Simulation summary

Formula; Space group; System; Theory; Remark; Mean C–Si distance over 3 neighbors of the defect C atom in a 64-site cell with one k-point [Å]
diamond cubic Si; Fd-3m; C on Si's site next to interstitial Cr, charge 0, Cs symmetry; PBEsol at r²SCAN's lattice; further local modes may be missing; 1.951